BaSrHfTiO6 (space group F-43m) by PBEsol (remark: doubtful) -> orientationally averaged effective hole mass (harmonic average) 1.180 m₀
ordered Ga₀.₈Al₀.₂Sb₀.₄As₀.₆ (space group Cm, #8) by PBE+D3(BJ) (remark: doubtful: the gap is so narrow that the bands may be inverted) -> orientationally averaged effective hole mass (harmonic average) 0.060 m₀
SrPbSi₂O₆ (space group P4/mmm, #123) by PBE -> orientationally averaged effective hole mass (harmonic average) 0.685 m₀
BiBr3 (space group C2/m), sheet, 1 layer by rev-vdW-DF2 -> orientationally averaged effective hole mass (harmonic average) 2.444 m₀
ordered In₀.₂Al₀.₈P₀.₅Sb₀.₂As₀.₃ (space group Cm, #8) by r2SCAN -> orientationally averaged effective hole mass (harmonic average) 0.346 m₀, mixing enthalpy with respect to Cm In₂Al₈P₅Sb₅ and Cm In₂Al₈P₅As₅ 9.678 meV per atom
La₂YAl₃O₉ (space group P3̄m1, #164) by PBE -> orientationally averaged effective hole mass (harmonic average) 0.856 m₀
Ba₂SrSnHf₄O₁₂ (space group I4/mmm, #139) by PBEsol (remark: doubtful) -> orientationally averaged effective hole mass (harmonic average) 1.312 m₀
GeSiN₂O (space group Cc, #9) by PBE (remark: doubtful) -> orientationally averaged effective hole mass (harmonic average) 5.685 m₀
Sc3Al2GaN6 (space group C2/m) by RPBE -> orientationally averaged effective hole mass (harmonic average) 0.287 m₀
ScIn₃Ga₂Al₂O₁₂ (space group R3, #146) by PBE (remark: doubtful) -> orientationally averaged effective hole mass (harmonic average) 2.672 m₀
YNbO₄ (space group P2/c, #13) by rVV10 -> orientationally averaged effective hole mass (harmonic average) 1.732 m₀
Hg₃Mg₃Se₅S (space group P31m, #157) by PBEsol -> orientationally averaged effective hole mass (harmonic average) 0.164 m₀, mixing enthalpy with respect to P3m1 HgMgS₂ and P3m1 HgMgSe₂ 8.080 meV per atom